{"formula": "(010) NbW surface", "sg": "Cmmm", "case": "15.9 Å thick film", "xc": "r2SCAN", "remark": "doubtful: it includes the strain energy of another functional's geometry", "E_surf [J m⁻²]": 2.82}